First-principles data

compound	theory	theoretical bandgap [eV]
yavapaiite-type BaHf(PO₄)₂	DD-r²SCANH with spin-orbit coupling	8.92